Calculations on Ti3SnO8 in Cmmm with r2SCAN+rVV10 yield a magnetic moment per atom of 0.00 μ_B/atom.
Calculations on Te in P3121 with r²SCAN yield a K0 of 16 GPa. Experimentally, Te (P3121) has a bulk modulus of 23 GPa (measurement temperature between 1 and 300 K).
Calculations on orthorhombic LiInS2 with DD-r2SCANH with spin-orbit coupling yield a smallest vertical gap relative to the band gap Eg, both from DD-r2SCANH of 0.00 eV.
Calculations on Cu2MgGeSe4 in I-4 with r²SCAN yield an energy cost of the most favourable interchange of two atoms of different species of 0.14 eV.
Calculations on Ca4Cu3Zn2P5 in P63/mmc with r2SCAN+rVV10 yield a mass density of 4.12 g/cm^3, a decomposition energy ΔEd (compound minus competing phases) of 0 meV per atom and an atomisation energy per atom of 3.97 eV per atom.
Calculations on CsCl-type LaCd(321) with r²SCAN yield a surface energy of 0.88 J/m2.
With r²SCAN, we obtain for the (21-30) surface of Pd2HfGa in P63/mmc a surface energy of 1.81 J/m2.
With r2SCAN+rVV10, we obtain for the (011) surface of InVO4 in Cmcm a valence band maximum below the vacuum level of 7.94 eV.
Calculations on LuVO4(112) in Cmcm with r²SCAN yield a valence band maximum below the vacuum level of 7.23 eV.
With r²SCAN, we obtain for Ba2Cu2ZrSe5 in C2/m a volume of 25.2 Å³/atom.
Calculations on Hg2Tl2Te in R-3m with optB86b-vdW yield a magnetic moment per atom of 0.00 μ_B/atom.
Calculations on Ni in an interstitial position (Ni_i) in MgHgZn2Se4 in I-42m with the study of a defect (r2SCAN+rVV10, against HSE06's band edges) yield a ΔHf of the defect at EF = E_VBM + Eg/2 in its most favorable growth limit of 1.63 eV and a ΔEf of the interstitial (EF at mid-gap, μ of the pure element) of 1.34 eV.
Calculations on the (100) surface of ZrGe11N16 in Pm with r²SCAN (remark: may be polar) yield a surface energy of 1.72 J/m2.
With r²SCAN, we obtain for the (100) surface of HgAl2S4 in I-4 a valence band maximum below the vacuum level of 6.68 eV.
With the study of a defect (r2SCAN, against HSE06's band edges), we obtain for Ni in an interstitial position (Ni_i) in epsilon-Bi2O3 a ΔHf of the defect at EF = E_VBM + Eg/2 in its most favorable growth limit of 0.50 eV and a ΔEf of the interstitial (EF at mid-gap, μ of the pure element) of 0.30 eV.
Calculations on Cu2MgSiSeS3 in Cm with HSE06 yield a theoretical bandgap energy of 2.71 eV.
Calculations on Ni19Ge12 in C2 with r²SCAN yield a K0 of 172 GPa.
With the study of a defect (r2SCAN, against HSE06's band edges), we obtain for Cr on Si's site in 3C-SiC in F-43m a ΔHf of the defect at EF = E_VBM + Eg/2 in its most favorable growth limit of 1.81 eV.
Calculations on Cl in an interstitial position (Cl_i) in layered perovskite La2Ti2O7 in P21 with the study of a defect (r2SCAN, against HSE06's band edges) yield a ΔHf of the defect at EF = E_VBM + Eg/2 in its most favorable growth limit of 3.94 eV and a ΔEf of the interstitial (EF at mid-gap, μ of the pure element) of 2.74 eV.
Calculations on Mn3FeS6 in P1 with HSE06 yield a theoretical lowest direct bandgap of 0.75 eV.
With GGA-PBEsol, we obtain for Pt3Ge2(111) in Cmcm an E_vac − EF of 5.04 eV.
With r2SCAN+rVV10, we obtain for SrPd2Zn2 in I4/mmm a mass density of 7.31 g/cm^3, a decomposition energy ΔEd (compound minus competing phases) of 58 meV per atom, an atomisation energy per atom of 3.38 eV per atom and a density of states at the Fermi level of 0.30 per eV per atom.
Calculations on BaGa2GeSe6 in P1 with r2SCAN+rVV10 yield a shear modulus μ of 16 GPa and a Young modulus of 42 GPa.
Calculations on NdCrO4 in I41/amd with r2SCAN+U, with HSE06's ε∞ yield a highest optical phonon frequency for q → 0 including the nonanalytic term of 968 1/cm.